Calculated properties

Within r2SCAN ΔSCF on HSE06 geometries, an N atom (bonded to 3 Si at 1.73 to 1.88 Å; 3.5 Å from the defect's centre; 3.7 Å into the amorphous Si3N4 from the interface at the metal face (0001) of Al0.25Ga0.75N) at an N vacancy (charge -1; 5.3 Å into the amorphous Si3N4 from the interface at the N face (000-1) of Al0.25Ga0.75N) in a stack of Al₀.₂₅Ga₀.₇₅N with Si₃N₄ films on its polar faces (remark: atoms' shifts narrowly missed their lab check; one small model of the interface) is found to have a ΔEB(N 1s) relative to the same atom in the defect-free system of -0.36 eV.
Within r2SCAN+rVV10, low quartz SiO₂(0001) with 9.7 F per square nanometre plus 4.2 adsorbed HF per square nanometre (surface unit cell of 1.44 nm²) (remark: a rebuilt layer, which a real surface needn't reach) is found to have a Bader charge state (average net charge) of newly added F attached to 1 Si of -0.86 e and a mean length of the F-Si bonds formed by added F with Si coordination number 1 of 1.570 Å.
Within r2SCAN+rVV10, the reaction Zn-O + H2 → Zn-H + H-O of one molecule with one Zn-O bond in amorphous ZnSnO₃ network (transition state, typical 2.06 Å bond, attacked Zn [5 O], leaving O [2 Sn, 2 Zn, 104°, 109° and 110° to the bond]) (remark: a learned potential made the glass; reducing the cations instead may be far more favourable; the attacked bond doesn't fully break; a higher saddle may lie on the way) is found to have an imaginary normal-mode frequency with the remainder of the glass matrix immobilized of 666 cm-1, a leaving-group distance d(Zn–O_lg) at the attacked Zn of 2.30 Å, a distance between the attacked Zn and the attacking H of the molecule of 2.12 Å, a H–H separation between the attacking and transferring atoms of the molecule of 1.03 Å and a distance of the transferred hydrogen atom from the leaving oxygen atom of 1.18 Å.
an O vacancy near the interface of HfSiO4 on Si(001) (2.9 Å into the amorphous HfSiO4 from interface 2, the lower (001) face of Si against HfSiO4, at a site bonded to 3 Hf) was studied in DFT-HSE06 (remark: one site in one model; a metastable level; includes a wider rearrangement of the stack; the carrier is trapped on other atoms nearby; not converged with the cell's size; a lower structure may be missing; this method missed its lab check; includes rebonding), where its ΔQ between the relaxed geometries of charge states +2 and +1 equals 9.2 amu^½ Å.